First-principles data

Task: estimate the PBE result for Cd(i)[0] in CdPtF6 (R-3) (32-atom simulation cell).
Answer: largest shift of a host atom 0.966 Å